Calculated properties

| formula | case | functional | remark | result |
|---|---|---|---|---|
| fluorinated anatase TiO2(101), with 5.2 terminal F and 5.2 bridging F per nm² | recoil ejection of TiF from the surface, kick along the outward normal to the group TiF as a whole with ligands that it shared with its neighbours, which has 5 Ti-O and 1 F-Ti bonds to the surface and whose Ti lies 2.80 Å below the highest atom, 1.16 nm² cell at 0 K, one trajectory after a recoil of 24.8 eV | r2SCAN molecular dynamics | - | angle of its flight from the normal (as the TiF3 comes clear) 30 degrees; kinetic energy of its lateral motion (as the TiF3 comes clear) 1.05 eV; kinetic energy of its rotation and vibration (as the TiF3 comes clear) 2.48 eV; kinetic energy of the slab (as the TiF3 comes clear) 4.49 eV; largest displacement in the slab (as the TiF3 comes clear) 1.20 Å |
| CO/α-Al2O3(1-102) (clean surface) | coverage 0.82 per nm², intact | RPBE-D3//r2SCAN+rVV10 | - | adsorption energy (negative if bound) -0.60 eV |
| sinoite (Si2N2O) | vanadium replacing Si, charge -1, spin 1, about C1 symmetry, nucleus: Si with 1 O at 1.63 Å and 3 N at 1.67 to 1.74 Å, 3.0 Å from the atom with the most spin | DD-PBE0 on HSE06 geometries | the isotropic part lacks core polarization | isotropic ²⁹Si hyperfine coupling a -10.4 MHz; axial ²⁹Si hyperfine coupling b (A∥ = a + 2b) -0.82 MHz |
| β phase of the clean GaAs(001)-c(4×4) surface | reaction Bi(CH3)3(g) → Bi(CH3)2* + CH3* (dissociative adsorption) at the two atoms of one dimer (bare As and bare As), the dimer is the middle one of its block, 1.28 nm² cell | rev-vdW-DF2//r2SCAN+rVV10 | r2SCAN+rVV10 missed its lab check on barriers | activation barrier (from the adsorbed state) 1.80 eV; transition-state energy (relative to the separated reactants) 1.43 eV; reverse barrier 2.12 eV; overall barrier (largest rise from any state to a later one) 1.80 eV |
| β-Si3N4(0001) with 6.0 NH2 and 6.0 NH per nm² | reaction B-N-H* + AlCl3 → B-N-AlCl2* + HCl (next cycle's ligand exchange; following N-H* + BCl3 → N-BCl2* + HCl and then N-BCl2* + NH3 → N-BCl(NH2)* + HCl and then N-BCl(NH2)* + NH3 → N-B(NH2)2* + HCl; the grafted B is bonded to one NH of the surface), 1.50 nm² cell | r2SCAN+rVV10 | not checked against measurements | adsorption energy before reaction (negative if bound) -2.27 eV; reaction energy (from the separated reactants to the separated products) -1.01 eV; reaction energy (from the separated reactants to the adsorbed products, before desorption) -1.48 eV; desorption energy of the gaseous product 0.47 eV |
| amorphous Ga-Zn-O with Ga:Zn = 1:5 | O atom (neighbours Ga at 1.85 Å (which has 3 O), Ga at 1.93 Å (5 O), Zn at 2.10 Å (4 O), Zn at 2.20 Å (4 O); 2.34 Å from the defect) at an O vacancy with one H 2.4 Å away (charge 0; as H on metal; the missing O was bonded to 1 Ga and 3 Zn; the metals nearest to the vacant site are Ga at 1.7 Å, Zn at 2.1 Å, Zn at 2.1 Å, Zn at 2.5 Å and Ga at 3.2 Å) | HSE06 on r2SCAN geometries | not checked against measurements; a learned potential made the glass; this form is never the stable one in HSE06 | isotropic ¹⁷O hyperfine coupling -59.8 MHz; principal ¹⁷O hyperfine value (smallest in size) -46.5 MHz; principal ¹⁷O hyperfine value (middle in size) -46.9 MHz; principal ¹⁷O hyperfine value (largest in size) -86.1 MHz |
| [Sn(SO4)(OH)(H2O)2]⁻ in aqueous solution | seesaw, singlet, ligand bound by 1 sulfuryl O; ligand, in any protonation state: sulfate | ωB97M-V/SMD//B3LYP-D4 with 12 explicit outer waters | - | total intrinsic atomic orbital charge on the outer waters -0.25 e |
| polar orthorhombic (Pca21) Hf0.25Zr0.75O2 with Al on 6.25% of the cation sites and compensating vacancies on 1.56% of the O sites | stress-free, one quasi-random Zr23Hf7Al2O63 cell, single domain, axis 1 the long one and 3 along the polarization as counted from fluorite | r2SCAN meta-GGA | not checked against measurements | piezoelectric constant e31 -1.54 C/m²; piezoelectric constant e32 -1.66 C/m²; piezoelectric constant e15 -0.22 C/m²; piezoelectric constant e24 1.03 C/m² |
| Si2Cl6 adsorbate on Co/Si-terminated CoSi(100) with a preadsorbed iPr-dad density of 0.6 nm⁻² | 1.56 nm² cell, iPr-dad: 1,4-diisopropyl-1,4-diazabutadiene | rev-vdW-DF2 | this method missed its lab check on clean surfaces; an adsorbed state may be short-lived; the clean surface's cell may differ in width | change in adsorption energy from the clean surface (positive if weaker) 0.14 eV |
| surface dissociation step Hf(NH3)F3* + * → Hf(NH2)F3* + H* on Hf/N-terminated HfN(100) | - | harmonic transition-state theory on optB88-vdW//rev-vdW-DF2 | the same calculation in rev-vdW-DF2 missed its lab check on barriers; the barrier may be too low, as DFT didn't follow the whole path | log10 of the forward rate constant in s⁻¹ (200 °C) 12.3; log10 of the forward rate constant in s⁻¹ (300 °C) 12.3; log10 of the forward rate constant in s⁻¹ (400 °C) 12.3; log10 of the backward rate constant in s⁻¹ (300 °C, per site at unit coverages) -1.9 |
| free-standing (001) slab of antipolar orthorhombic (Pbca) ZrO2 with 6 cation layers | indexed on a 10.1 × 5.3 × 5.1 Å cell, bare, doped with 1 Ge for Zr per 53 Å² cell, dopants in the second cation layer | one-shot HSE06 on r2SCAN+rVV10 orbitals and geometries | the same calculation in r2SCAN+rVV10 missed its lab check | segregation energy from the film's middle (negative if favorable) -0.865 eV per Ge |
| Mn_3 cluster on the clean TiC(100) surface | lowest flat-lying form | r2SCAN+rVV10 | - | shortest Mn-Mn distance within the cluster 2.55 Å; shortest distance to a surface C atom 1.98 Å; net Bader charge on the cluster 1.07 e; net Hirshfeld spin moment on the cluster 3.5 μB; adhesion energy against the free cluster frozen in this shape (positive if bound) 6.11 eV |
| inward diffusion of Cl at the Si-terminated C49-TiSi2(021) surface | axes a < c < b, 1.2 Cl atoms/nm², from its most stable site on the surface to that up to 2.37 Å deep | rev-vdW-DF2 + harmonic transition-state theory | not checked against measurements; the real surface would probably be partly covered by its own adatoms; the saddle leads to a state with a displaced host atom | log10 of the rate constant in s⁻¹ (200 °C) -57.4; log10 of the rate constant in s⁻¹ (300 °C) -45.2; log10 of the rate constant in s⁻¹ (400 °C) -36.7 |
| a-In–Ga–Zn–O with cation ratio In:Ga:Zn = 1:1:2 | Zn atom (bonded to 4 O; 2.67 Å from the defect) at interstitial H (charge -1; as H on metal; nearest metals Zn at 1.8 Å, Zn at 1.8 Å, Zn at 2.5 Å, Zn at 2.7 Å and In at 3.0 Å) | r2SCAN meta-GGA | such values missed their lab check; a learned potential made the glass; usually not the lowest form at this charge | quadrupole coupling C_Q of ⁶⁷Zn -20.2 MHz; field-gradient asymmetry η 0.47 |
| indium substituting for aluminum near the interface of amorphous Al2O3 on amorphous InGa3Zn2O8 | 0.1 Å into the amorphous InGa3Zn2O8 from interface 1, at a site bonded to 5 O | r2SCAN meta-GGA | one site in one model; shallow levels aren't counted | stable charge across the gap of amorphous InGa3Zn2O8 0.00 e |
| SiH3SiH2(ads) on Mo(110) precovered with cyclopentadienyl (Cp) groups at 2.3 per nm² | 1.75 nm² cell | rev-vdW-DF2 | an adsorbate has partly split; an adsorbed state may be short-lived | net Bader charge on the adsorbate -0.99 e; work function change on adsorption 0.28 eV; highest harmonic wavenumber of the adsorbate 2077 cm-1 |
| GaN | complex of Mn replacing Ga and Be replacing Ga, charge -1, spin 2, about Cs symmetry, nucleus: Ga with 4 N at 1.94 to 1.97 Å, 3.1 Å from the atom with the most spin, mean of 2 alike | HSE06 hybrid DFT | the isotropic part lacks core polarization | isotropic ⁶⁹Ga hyperfine coupling a 21.5 MHz; axial ⁶⁹Ga hyperfine coupling b (A∥ = a + 2b) 1.01 MHz |
| amorphous In-Ga-O with In:Ga = 1:2 | O atom (bonded to 2 In and 1 Ga; 2.83 Å from the defect) at an O vacancy (charge +2; the missing O was bonded to 3 Ga; nearest metals Ga at 1.9 Å, Ga at 2.1 Å, Ga at 2.4 Å, Ga at 3.1 Å and In at 3.3 Å) | r2SCAN meta-GGA | such values missed their lab check; a learned potential made the glass | quadrupole coupling C_Q of ¹⁷O 6.27 MHz; field-gradient asymmetry η 0.37 |
| a-In–Ga–Zn–O with cation ratio In:Ga:Zn = 5:1:6 | In atom (bonded to 6 O; 2.64 Å from the defect) at interstitial H (charge -1; as a hydroxyl; nearest metals In at 2.6 Å, In at 2.6 Å, In at 2.6 Å, Ga at 2.7 Å and Zn at 2.9 Å) | r2SCAN meta-GGA | not checked against measurements; a learned potential made the glass; it may ionize in a larger cell; metals trap two of the electrons, and in HSE06 such forms are almost never as stable as charge +1; includes a lasting rearrangement of the glass; without the cell's charged background, about 0.2 eV higher per unit of positive charge; with the core hole its sign may differ | initial-state In 1s binding-energy shift (relative to its element's mean in the defect-free film) 0.23 eV; initial-state In 1s binding-energy shift (relative to the same atom without the defect) 0.60 eV |
| bare Pd(111) | ordered monolayer of the thiol C8H18S (R-SH → RS* + ½ H2, R = octyl), 3.81 molecules per nm², 1 per cell | rev-vdW-DF2 | this kind of calculation missed its lab check; r2SCAN+rVV10's magnetism here may be an artefact; such tilts were far too large | tilt of the tails from the surface normal 48 degrees |
| thermal ALD of MoSi2 on Si-terminated hexagonal MoSi2(10-11) from Mo(N(CH3)2)4, then SiHCl3, then H2 | doses: 10 Pa for 2 s then 100 Pa for 10 s then 100 Pa for 10 s, with 5 s purges | a mean-field microkinetic model on rev-vdW-DF2 (worse than guessing on published processes) | this model missed its lab check; growth from the precursor alone may be false; the model has no sink for the precursor's carbon, so any that stays limits growth; saturation is unsure, as dense layers rebuild the surface; unlimited, CVD-like growth from an endless supply of gas, off the film's composition, with solid MoC favoured | net Mo growth per cycle (100 °C) 8.0 atoms/nm²; net Si growth per cycle (100 °C) 0.00 atoms/nm² |
| tetragonal (P42/nmc) HfO2 with Tb on 6.25% of the cation sites and compensating vacancies on 1.56% of the O sites | stress-free, one quasi-random Hf30Tb2O63 cell | r2SCAN+rVV10 | - | mean Bader charge of Tb 2.22 e; mean Bader charge of Hf 2.74 e; mean Bader charge of O -1.37 e |
| Si3Ge (P-4m2) with Sb on 1.56% of the Ge sites (1.9×10²⁰ cm⁻³) | ordered alloy, periodic array of neutral dopants, at the undoped r2SCAN lattice, no spin-orbit coupling | LAK on r2SCAN geometries | not checked against measurements; the sampled k-points may miss some valleys | Fermi level above the conduction band edge 0.209 eV |
| zinc blende Si0.5Ge0.5 | interstitial vanadium, an ordered alloy, charge +1, spin 2, about Td symmetry, nucleus: V with 4 Si at 2.51 Å and 6 Ge at 2.80 to 2.82 Å, part of the defect and with the most spin | PBEsol on HSE06 geometries | not checked against measurements; the ground state is unsure; not a gapped ground state in this method | quadrupole coupling eQVzz/h of ⁵¹V 0.00 MHz |